DFT results

| crystal | symmetry | system | measured | theory | result |
|---|---|---|---|---|---|
| Ba1 Cu14 O8 | C2/c, no. 15 | - | - | Boltzmann equation in r²SCAN+U | share of the lattice thermal conductivity that is tunnelling between modes at 300 K by the Boltzmann equation in r2SCAN+U 47.40 %; ratio of the best direction's lattice thermal conductivity to the worst's at 300 K by the Boltzmann equation in r2SCAN+U 1.44; lattice thermal conductivity in its worst direction at 300 K by the Boltzmann equation in r2SCAN+U 0.63 W/(m K); mean width of the phonons, as a share of their frequency, at 300 K by the Boltzmann equation in r2SCAN+U 4.60 %; mean lattice thermal conductivity in r2SCAN+U at 300 K 0.77 W/(m K) |
| C1 N2 Ta2 W1 | Amm2, no. 38 | - | - | r²SCAN | density 14.28 g/cm³; energy above competing phases 114 meV/atom; cohesive energy 7.70 eV/atom; states at Fermi level 0.12 per eV per atom |
| Ge1 S1 Se1 | Pnna, no. 52 | carriers: holes | - | HSE06 with spin-orbit coupling where it matters, at 300 K | density-of-states mass of the holes in HSE06 5.08 mₑ |
| Al3 N5 Si1 Zn1 | P2221, no. 17 | - | - | r²SCAN | volume 10.3 Å³/atom |
| Ag4Sn | I4/m | - | - | G0W0 from r²SCAN | lifetime of electrons at 2 eV by G0W0 13.5 fs; inelastic mean free path of electrons at 2 eV by G0W0 13.6 nm; inelastic mean free path of electrons at 5 eV by G0W0 3.6 nm; lifetime of holes at 2 eV by G0W0 12.4 fs; inelastic mean free path of holes at 2 eV by G0W0 12.1 nm |
| S1 Se7 Zn8 | F-43m, no. 216 | - | - | r²SCANh | electronic permittivity 5.93; lowest optical vibration at Γ 57 cm⁻¹; highest vibration at Γ, with the longitudinal shift 294 cm⁻¹ |
| Ba3 Hf2 K1 Nb2 O12 | P-4m2, no. 115 | - | - | r²SCAN+rVV10 | formation energy -3.37 eV/atom |
| rock-salt LaTe | Fm-3m, no. 225 | - | density 6.68 g/cm³ (cubic, theoretical density) | GGA-PBEsol | density 6.78 g/cm³; states at Fermi level 0.72 per eV per atom |
| O4 Pt1 Sn1 | Pnma, no. 62 | - | - | HSE | calculated band gap 2.49 eV |
| Cu6 Mn2 S5 | Cc, no. 9 | - | - | HSE | calculated band gap 1.95 eV |
| Ge2 Li3 Sn1 | Cmmm, no. 65 | (151) surface plane | - | r²SCAN+rVV10 | surface energy 0.66 J/m2 |
| RuBeP | Pnma | - | - | GGA-PBEsol | formation energy -0.24 eV/atom |
| Lu3 Se2 Si1 | P-3m1, no. 164 | spin-orbit: if heavy | - | Ziman's formula (on r²SCAN's electron-phonon coupling, with PBEsol's spin-orbit correction) | rise of the phonon-limited resistivity with temperature at 300 K in r2SCAN, with any correction for spin-orbit coupling 0.352 % per K |
| Cs1 H1 Si8 | P21/m, no. 11 | - | - | HSE06 with independent particles, at long wavelengths | long-wave birefringence by independent particles on HSE06's bands 0.123; long-wave refractive index by independent particles on HSE06's bands 3.05 |
| CaGeSe2 | Pm | - | - | r²SCAN+rVV10 | density 4.49 g/cm³; energy above competing phases 37 meV/atom; cohesive energy 4.17 eV/atom |
| Hg1 Mn2 Ni1 O6 | R3, no. 146 | - | - | r²SCAN+DMFT at 600 K with no U on the anions | photon energy at which an insulator's absorption reaches 5 per μm by DMFT 1.8 eV; solar absorptance of a 200 nm film by DMFT 44 %; absorption coefficient at 633 nm by DMFT 8.5 per μm; reflectance at 633 nm by DMFT 26 %; gap of the paramagnet in DMFT's optics 1.7 eV |